DFT results

With PBE0-D3(BJ), we obtain for the gas-phase reaction Si(iBu)Cl3 → SiCl3 + iBu a d_reactant(Si-C), leaving ligand of 1.853 Å, a total Wiberg-Mayer bond order to the leaving ligand of 0.87, a relaxed force constant of the dissociating bond of 293 N/m, a Q_Bader(L), L = leaving ligand, reactant geometry of -0.62 e and a D_e (frozen fragment geometries) of 413 kJ mol⁻¹.
Calculations on the gas-phase reaction SiPh4 → SiPh3 + Ph with PBE0-D3(BJ) yield a d_reactant(Si-C), leaving ligand of 1.873 Å, a total Wiberg-Mayer bond order to the leaving ligand of 0.87, a relaxed force constant of the dissociating bond of 290 N/m, a Q_Bader(L), L = leaving ligand, reactant geometry of -0.71 e and a D_e (frozen fragment geometries) of 436 kJ mol⁻¹.